Within HSE06, tetragonal ZrTa2Al4 [I4/mmm] is found to have a density of states within about 0.4 eV of the Fermi level of 0.297 states/eV per atom.
Within HSE06, a neutral palladium antisite on the gallium site (Pd_Ga) in tetragonal Pd4Cu3Ga [I4/mmm] (vs. pure elements, 32 atoms/cell) (remark: doubtful: it includes the strain energy of another functional's geometry) is found to have a formation energy of 2.35 eV.
Cadmium-site gold (Au_Cd) (site 1 of 2) in orthorhombic Cd3ZnO4 [Pmn2_1] (1 out of 12) was studied in r2SCAN, where its lattice constant a equals 7.184 Å, its lattice constant b equals 6.013 Å, its lattice constant c equals 5.562 Å, its mean distance from the doped site to its 4 nearest neighbours equals 2.358 Å and its change in volume per atom equals -0.029 %.
Within r2SCAN+rVV10, the hexagonal Ru4Rh3Ni (11-20) surface [P-6m2] (4.0 Å thick film) is found to have a work function of 4.51 eV.
Within MACE-MPA-0 (machine-learned potential), monoclinic RbLiZnO2 [C2/m] is found to have a bulk modulus of 48 GPa.
Within PET-OMat-S (machine-learned potential), hafnium-site chromium (Cr_Hf) in tetragonal Hf2Ge [I4/mcm] (1 out of 16) is found to have a substitution energy of 2.01 eV.
Within r2SCAN+rVV10, monoclinic In2TeSe [P2/m] is found to have a mean electron effective mass of 0.12 m_e.
the rhombohedral BaAgZn2 (11-20) surface [R-3m] (6.7 Å thick film) was studied in PBEsol, where its density of states within about 0.2 eV of the Fermi level equals 0.679 states/eV per atom.